DFT results

We ran DD-PBE0 on HSE06 geometries on Co(Sn) in tetragonal rutile tin dioxide (charge 0, spin 1/2, about D2h symmetry) and found that its net spin on all the Co atoms is 1.15 electrons, its net spin on all the O atoms is -0.15 electrons and its net spin on all the Sn atoms is 0.01 electrons.